rhodium aluminide (space group Pm-3m), randomly placed Ni atoms on Rh sites, 2.8 defects per 100 lattice sites, i.e. 6% of the Rh sublattice
functional: GGA-PBEsol
RMS atomic displacement from lattice sites: 0.02 Å
peak principal strain w.r.t. the perfect crystal of equal volume, any cell, error up to 2 percentage points: 0.2 %

the reaction MoI* → Mo* + I* on Si-terminated Mo3Si(110) precovered with 11.8 Si per nm², 1.35 nm² cell
functional: rev-vdW-DF2
remark: the barrier may be too high, as the path starts above the reactants' lowest state; the surface itself rearranges
stretched Mo-I bond length in the TS geometry (bond breaking): 3.63 Å
magnitude of the imaginary vibrational wavenumber at the saddle point, slab kept rigid: 32 cm-1
net charge on the adsorbate at the saddle point (Bader partitioning): -0.15 e
ZPVE correction to the forward barrier height: -0.01 eV

niobium disilicide (space group P6222), V_Nb migration, self-diffusion, element-rich limits from the pure elements or the onset of spontaneous vacancy formation, other compounds neglected
functional: r²SCAN
remark: this method missed its lab check; an upper bound; diffusion in real samples may be far faster
diffusion activation energy at the equilibrium vacancy concentration under Nb-rich conditions: 8.69 eV
diffusion activation energy at the equilibrium vacancy concentration under Si-rich conditions: 7.08 eV

zircon-type hafnium(IV) silicate, F–vacancy complex (F_O–V_Hf), defect charge of -1
functional: r²SCAN
q_Bader(O) for one atom 3.1 Å from the defect center: -0.85 e
q_Bader(O) for one atom 3.2 Å from the defect center: -1.42 e
average net Bader charge of 2 oxygen atoms at a distance of 3.3 Å from the defect centre: -1.48 e
average net Bader charge of 3 oxygen atoms at a distance of 3.5 Å from the defect centre: -1.49 e
q_Bader(Si) for one atom 3.9 Å from the defect center: 3.18 e

SiH3CH3* → SiH2CH3* + H* on the Si-terminated CoSi2(111) surface with 5.4 CH3/nm² preadsorbed, surface cell area 1.12 nm²
functional: optB88-vdW//rev-vdW-DF2
remark: the same calculation in rev-vdW-DF2 missed its lab check on clean surfaces' barriers; the surface itself rearranges; DFT didn't follow the whole path
activation energy from the adsorbed reactant: 0.46 eV
reverse activation barrier from the separately adsorbed products: 1.32 eV
ETS relative to the gas-phase reactant: 0.01 eV

CHCNH* → CCNH* + H* on Pt(111)
functional: r2SCAN+rVV10//rev-vdW-DF2
remark: the same calculation in rev-vdW-DF2 missed its lab check
activation energy from the adsorbed reactant: 0.74 eV

InAlP2 (P-4m2) doped with beryllium to 6.8×10²⁰ cm⁻³ (6.25% of the indium sites), ordered alloy phase, periodic dopants in the neutral charge state, undoped r2SCAN lattice vectors, spin-orbit effects omitted
functional: r²SCAN
remark: the same calculation in HSE06 missed its lab check
hole optical effective mass: 0.668 m₀
bare plasma frequency ωp: 1.19 eV

interstitial Ga near the amorphous-SiO2-on-amorphous-InGaZnO4 interface (model 2), 2.3 Å inside a-SiO2 from interface 2, O coordination number 4 (q = +3) and 1 (q = +1)
functional: HSE
remark: one site in one model; not converged with the cell's size; its depth differs with its charge; this method missed its lab check
effective correlation energy U (negative for negative-U behavior), charge state +2: -1.05 eV